First-principles data

formula & symmetry & case & method & result & observed \\
\hline
Al2 Lu1 O6 Y1 & R32 & - & PBE & lattice parameter a 5.279 angstrom; unit cell dimension c 12.68 angstrom; ρ 6.734 g/cm3; avg. NN distance rNN 1.964 angstrom & - \\
N7 Ti4 V3 & C2/m & - & r2SCAN & lattice parameter a 9.753 angstrom; length of lattice vector b 2.950 angstrom; unit cell dimension c 8.969 angstrom; ρ 5.717 g/cm3; avg. NN distance rNN 2.056 angstrom; angle β between the conventional lattice vectors a and c 95.27 ° & - \\
cubic aluminum antimonide & - & uniaxially strained by -0.5% along [111] & PBEsol & lattice parameter a 6.163 angstrom; ρ 4.221 g/cm3; avg. NN distance rNN 2.664 angstrom; d_min(Sb–first shell) 2.664 angstrom; longest Sb bond length in the first coordination shell 2.670 angstrom; avg. transverse strain εT 0.113 % & unstrained AlSb (sphalerite, F-43m): a = 6.136 Å (298 K); unstrained AlSb (zincblende, F-43m): density = 4.279 g/cm³ \\
ordered W0.5Mo0.5O2 & P-6m2 & uniaxially strained by -1% along [1-100] & PBE+D3(BJ) & lattice parameter a 2.798 angstrom; unit cell dimension c 10.01 angstrom; ρ 8.354 g/cm3; avg. NN distance rNN 2.029 angstrom; d_min(O–first shell) 2.024 angstrom; longest O bond length in the first coordination shell 2.044 angstrom & - \\
ordered In0.5Ga0.5Se & P63mc & - & PBE+D3(BJ) & lattice parameter a 3.893 angstrom; unit cell dimension c 16.41 angstrom; ρ 5.282 g/cm3; avg. NN distance rNN 2.571 angstrom & - \\
HfZr3O8 & Pmmm & - & PBE & lattice parameter a 3.611 angstrom; length of lattice vector b 5.107 angstrom; unit cell dimension c 7.222 angstrom; ρ 7.234 g/cm3; avg. NN distance rNN 2.205 angstrom & - \\
niobium dioxide & I41/amd & - & r2SCAN & lattice parameter a 4.013 angstrom; unit cell dimension c 8.805 angstrom; ρ 5.852 g/cm3; avg. NN distance rNN 2.007 angstrom; d_min(O–first shell) 2.007 angstrom; longest O bond length in the first coordination shell 2.152 angstrom & NbO2 (I41/a): density = 5.9 g/cm³ (single crystal, 293 K) \\
Cu1 Ni1 Ti2 & P21/m & - & LDA & lattice parameter a 6.038 angstrom; length of lattice vector b 3.017 angstrom; unit cell dimension c 6.451 angstrom; ρ 6.965 g/cm3; avg. NN distance rNN 2.473 angstrom; angle β between the conventional lattice vectors a and c 117.8 ° & - \\
CsNaCl2 & R-3m & +3% biaxial strain in the (0001) plane & PBE & lattice parameter a 4.577 angstrom; unit cell dimension c 22.19 angstrom; ρ 2.807 g/cm3; avg. NN distance rNN 3.133 angstrom; d_min(Cl–first shell) 3.026 angstrom; longest Cl bond length in the first coordination shell 3.026 angstrom & - \\
S3 Se1 Ta1 W1 & - & two-dimensional crystal, uniaxial strain of -1% in the sheet plane, transverse to the shortest primitive vector & PBEsol & lattice parameter a 3.271 angstrom; length of lattice vector b 5.602 angstrom; avg. NN distance rNN 2.433 angstrom; vertical distance between the top and bottom atoms 3.277 angstrom; d_min(W–first shell) 2.399 angstrom; longest W bond length in the first coordination shell 2.537 angstrom & - \\
Al2 N1 P1 & R3m & Pm site ordering, fraction of unlike pairs = 50% & PBEsol & lattice parameter a 3.522 angstrom; unit cell dimension c 16.95 angstrom; ρ 2.747 g/cm3; avg. NN distance rNN 2.027 angstrom & - \\
I6 Na2 Pb1 Sn1 & P4/mmm & at 1.5 gigapascals & PBEsol & lattice parameter a 8.494 angstrom; unit cell dimension c 6.032 angstrom; ρ 4.324 g/cm3; avg. NN distance rNN 3.240 angstrom; d_min(Sn–first shell) 2.972 angstrom; longest Sn bond length in the first coordination shell 3.016 angstrom & - \\
C5 W1 Zr4 & R-3m & uniaxially strained by +1.5% along [0001] & PBEsol & lattice parameter a 3.238 angstrom; unit cell dimension c 40.44 angstrom; ρ 8.262 g/cm3; avg. NN distance rNN 2.287 angstrom; d_min(W–first shell) 2.217 angstrom; longest W bond length in the first coordination shell 2.217 angstrom & - \\
Ag1 Al1 S1 Se1 & R3m & under biaxial strain of -3% in the (0001) plane & PBE & lattice parameter a 3.963 angstrom; unit cell dimension c 20.62 angstrom; ρ 4.368 g/cm3; avg. NN distance rNN 2.325 angstrom; d_min(S–first shell) 2.147 angstrom; longest S bond length in the first coordination shell 2.147 angstrom & - \\
Al10 Cu1 Ta1 & R-3 & uniaxially strained by +1% along [0001] & PBEsol & lattice parameter a 4.962 angstrom; unit cell dimension c 26.60 angstrom; ρ 4.516 g/cm3; avg. NN distance rNN 2.734 angstrom; d_min(Ta–first shell) 2.780 angstrom; longest Ta bond length in the first coordination shell 2.865 angstrom & - \\
rock-salt TiN & Fm-3m & +1.5% uniaxial strain along [111] & PBE & lattice parameter a 4.260 angstrom; ρ 5.317 g/cm3; avg. NN distance rNN 2.130 angstrom; d_min(Ti–first shell) 2.130 angstrom; longest Ti bond length in the first coordination shell 2.130 angstrom; avg. transverse strain εT -0.379 % & unstrained TiN (Fm-3m): a = 4.23 Å, density = 5.29 g/cm³ \\